optB88-vdW run on V5B2Si T2 phase, +2.4% uniaxial strain along [100], other dimensions held finished: density of states N(E) averaged over approximately EF ± 0.4 eV = 0.519 states/eV per atom
PBE run on ReSn3S6Se2 [P3m1, No. 156] finished: density of states N(E) averaged over approximately EF ± 0.4 eV = 0.280 states/eV per atom
r2SCAN run on HfTi2Ta3N6 [Pmm2] finished: density of states N(E) averaged over approximately EF ± 0.4 eV = 0.402 states/eV per atom
PBEsol run on Cu [Fm-3m] finished: density of states N(E) averaged over approximately EF ± 0.4 eV = 0.311 states/eV per atom